{"compound": "O₄S₃Y₄", "space_group": "#38", "method": "DFT-HSE06", "distance from yttrium to the furthest atom in its first coordination sphere [Å]": 2.297}
{"compound": "Co₃Y₄Zn", "space_group": "#25", "system": "+1% biaxial strain in the (010) plane", "method": "DFT-PBEsol", "distance from yttrium to the furthest atom in its first coordination sphere [Å]": 3.185, "relative change in the (010) interplanar spacing [%]": -1.155}